DFT results

* Nb2CuLaO7 in I-4m2, No. 119: hybrid DFT (HSE06) theoretical band gap 0.85 eV
* Ni5Si3 in P6_3/mcm, No. 193: the RPA on formation and cohesion (on r2SCAN's orbitals) cohesive energy by the RPA 4.71 eV per atom, formation energy by the RPA -0.371 eV per atom
* Ga3Co8Mn4Ge in R-3m, No. 166: r2SCAN+DMFT at 600 K with a fixed double counting magnetic ions' share of the states at the poorer edge of the gap by DMFT, taken as 0 if there is no gap or a wide band sets it 0.00 %, mean lasting moment of the Mn atoms by DMFT 3.30 μB
* A15 V3Ge: DFT (r2SCAN) (remark: the magnetic order is undecided) largest atomic moment 0.12 μB, magnetisation 0.11 T, size of the spin polarisation at Fermi level 33 %, lead of parallel spins over the best other order 1 meV per magnetic atom
* Ir5Ru4 in I4/mmm, No. 139, (100) facet: DFT (r2SCAN) surface energy 3.23 J/m2
* Fe3Co4Si in I4/mmm, (114) surface: DFT (r2SCAN) work function 4.85 eV
* Pd2Ca2Ge in Fdd2, No. 43, u: 3.0, double counting: fixed, bands: r2scan, kelvin: 600: r2SCAN+DMFT at 600 K with U = 3 eV and a fixed double counting, paramagnetic paramagnet's gap by DMFT 0.0 eV, mass enhancement by DMFT 1.00, electronic heat capacity coefficient γ by DMFT, per formula unit 1.0 mJ/(mol K²), paramagnet's largest lasting local moment along one axis by DMFT 0.01 μB, largest instantaneous local moment along one axis by DMFT 0.56 μB
* IrSrF6 in R-3, No. 148: DFT (r2SCAN) volume 16.0 Å³/atom
* PbInNi6 in P4/mmm, No. 123: DFT (r2SCAN) (remark: the magnetic order is undecided) net moment 0.00 μB/atom
* CaLiAs in Pnma, No. 62: diffusion Monte Carlo on cohesion (with LDA's fixed nodes, against r2SCAN+rVV10) correction by diffusion Monte Carlo to the cohesive energy -0.19 eV per atom
* niccolite (nickel arsenide), (20-21) facet, no spin: DFT (r2SCAN) surface energy 0.91 J/m2
* Mg4Pt2Ag in Immm, no spin: DFT (r2SCAN) density 8.43 g/cm³, cohesive energy 3.61 eV/atom, states at Fermi level 0.283 per eV per atom